## gallium arsenide, F_As, spin magnetic moments of 1 and 0 μB in charge states +1 and 0, respectively
r2SCAN meta-GGA results
remark: one charge is never the lowest (negative U); it has rearranged away from the named sites; one vibration describes it poorly; such barriers missed their lab check, and real ones can be far lower
classical capture barrier from the configuration-coordinate curves (electron capture at charge +1): 0.01 eV
classical capture barrier from the configuration-coordinate curves (hole capture at charge 0): 0.19 eV

## amorphous organosilica (SiCOH) with a quarter of its siloxane linkages replaced by Si-CH₂-Si (represented by Si₃₂C₁₆O₄₈H₃₂), reaction Si-O + CH3OH → Si-OCH3 + H-O of one molecule with one Si-O bond, for one 1.64 Å Si–O bond selected for low transition-state energy, attacked Si coordinated by 3 O and 1 C, leaving O by 2 Si, Si–O–Si angle 131°
PBE0-D3(BJ) on r²SCAN+rVV10 geometries results
remark: the same calculation in r2SCAN+rVV10 missed its lab check on reaction energies; the glass is a bond-switching model
reaction energy (from the free gas and the empty glass, negative if favourable): 0.34 eV